We ran rev-vdW-DF2 on r²SCAN+rVV10 geometries on the reaction Ga-O + CH3OH → Ga-OCH3 + H-O of one molecule with one Ga-O bond in a-InGaZnO₄ (for cleavage of one 1.84 Å bond selected for a low transition-state energy, where the attacked Ga has 4 O neighbors and the departing O has 3 Ga neighbors, with angles of 114° and 152° to the bond at that O) (remark: the same calculation in r2SCAN+rVV10 missed its lab check on reaction energies; a learned potential made the glass; other bonds change too; the search is unsure in glasses with a metal; the attacked bond doesn't fully break) and found that its overall reaction energy from the free gas molecule and guest-free glass to the product (negative if downhill) is 0.89 eV.
When a C atom (in C4H10AlO; bonded to 3 H and Al) of the adsorbed product of the step AlMe2(OiPr) → AlMe(OiPr)* + Me* on pristine Pt(111) (surface coverage 0.94 nm⁻²) is calculated with RPBE ΔSCF on r²SCAN+rVV10 geometries (remark: its lab check passed, but had no case like this; the program warned about the relaxation's electronic state; the product may have lower forms), the binding energy of the C 1s photoemission line (zero at the Fermi level, calibrated using one measured line) is 283.01 eV.
When La substituting for Hf in a TiN(001)/monoclinic HfO₂(010)/TiN(001) stack carrying 3.7 extra O atoms per nm² (in monoclinic HfO₂, 8.4 Å from the outermost electrode layer at interface 1, site with 7 O nearest neighbours, areal density 9.4×10¹³ cm⁻²) is calculated with r²SCAN (remark: one site in one model), the charge state of the defect when the electrode sets the Fermi level is -1 e, the Bader electron transfer from the defect to the electrode is -0.40, the Bader charge of the La atom is 2.14 e and the nearest-neighbor distance of the La atom, to O is 2.240 Å.
When an ordered monolayer of the amine C18H39N (R-NH2 → RNH2*, R = octadecyl) on uncoated W₂N(001) in the tetragonal β-Mo₂N structure type is calculated with r²SCAN+rVV10 on rev-vdW-DF2 geometries (remark: this kind of calculation missed its lab check), the coverage Γ with the lowest energy per adsorbed molecule (3.64 or 5.46) is 3.64 molecules/nm².
We ran TASK on interstitial Zn near the interface of amorphous Al2O3 on amorphous InGa3Zn2O8 (1.6 Å into the amorphous Al2O3 from interface 2, bonded to 4 O at charge +2) (remark: one site in one model; shallow levels aren't counted) and found that its stable charge state across the a-InGa₃Zn₂O₈ band gap is 2 e.
When decohesion at a (0001) layer of platinum atoms substituting for ruthenium in hexagonal Ru (ruthenium) (space group P6₃/mmc, no. 194) (Pt areal density 3.95 nm⁻², i.e. 1 per 4 in-plane primitive cells, uncharged cell, interlayer spacing 2.13 Å at the cut) is calculated with r²SCAN, the cohesive stress at a rigid separation of 2.2 Å is 6.45 GPa.
We ran HSE06 on r²SCAN+rVV10 geometries on an AlS monolayer with the GaSe structure on polar monolayer Ga₂S₃ with the α-In₂Se₃ structure (polar layer's dipole facing GaSe-type AlS, which lies on its fourfold side, 1×1 on 1×1 cells, polar layer strained) (remark: not checked against measurements) and found that its theoretical bandgap is 1.8 eV.
When Cd_Zn at a perfect a-type screw dislocation in the basal plane in hexagonal ZnO (zinc oxide) (space group P6₃mc, no. 186) (Burgers vector 1/3⟨11-20⟩, line along ⟨11-20⟩, core structure: shuffle set, in the middle of a six-membered ring, one defect per 12.9 Å of line) is calculated with dielectric-dependent r²SCAN hybrid on r²SCAN geometries (remark: the same calculation in r2SCAN missed its lab check in Si), the dislocation binding energy of the defect with charge 0, positive if attractive is 0.56 eV.
When wz-GaN:Mg,Ti with 16.7% Mg and 16.7% Ti as percentages of all cation sites ((0001) film, +2% biaxial strain, one Ga₃₂Mg₈Ti₈N₄₈ SQS, lowest-barrier unconstrained switching path found, 48 f.u.) is calculated with r²SCAN+rVV10 (remark: not checked against measurements), the ferroelectric switching barrier is 76.5 meV per formula unit.
When the gas-phase ligand exchange InF3 + BBr3 → InBrF2 + BBr2F is calculated with PBE0-D3(BJ)//ωB97X-D3(BJ) (remark: not checked against measurements), the ΔHr(T = 298 K) is -150.0 kJ mol⁻¹.
We ran r²SCAN+rVV10 on a free-standing (111) slab of polar orthorhombic (Pca21) HfO₂ with 6 cation layers (polarization along c, 1 OH⁻ added on the face P points toward and 1 H⁺ on the face it points away from, 2 La replacing Hf with 1 O vacancy per 45 Å² cell, dopants in the first cation layer of the face P points toward) (remark: not checked against measurements) and found that its mean Δ bond vector, doped vs undoped, cation layer 1 from the positive end of the polarization is 0.53 Å, its mean Δ bond vector, doped vs undoped, cation layer 2 from the positive end of the polarization is 0.12 Å, its mean Δ bond vector, doped vs undoped, cation layer 3 from the positive end of the polarization is 0.03 Å, its mean Δ bond vector, doped vs undoped, cation layer 4 from the positive end of the polarization is 0.01 Å, its mean Δ bond vector, doped vs undoped, cation layer 5 from the positive end of the polarization is 0.00 Å and its mean Δ bond vector, doped vs undoped, cation layer 6 from the positive end of the polarization is 0.00 Å.
When the etch step (*O)SiF2(CH3) + H2O(g) → *OH + SiF2(CH3)(OH)(g) (H2O breaking the last Si-O back bond) on α-cristobalite SiO2(101) with 4.9 single silanols per nm² (1.63 nm² cell) is calculated with HSE06-D3(BJ)//r²SCAN+rVV10 with a CCSD(T) cluster correction (remark: not checked against measurements), the binding energy of the reactant to the surface (negative if bound) is -0.63 eV, the net energy change from isolated reactants to isolated products is 0.44 eV, the reaction energy ΔEr (free reactants to adsorbed products, desorption excluded) is -0.26 eV and the energy required to desorb the volatile reaction product is 0.70 eV.